Calculations on Sr2ScTaO6 (P21/c) with GGA-PBE yield a calculated band gap of 3.5 eV.
With HSE, we obtain for ZnGaSbTe (R3m) a calculated band gap of 1.2 eV.